We ran CHGNet 0.3.0 (machine-learned potential) on a two-dimensional crystal of Mo2Se2TeS (remark: without LO-TO splitting) and found that its top optical phonon is 268 cm-1.
We ran DFT-PBEsol on La2Ni2In [P4/mbm] and found that its volume is 21.5 Å³/atom.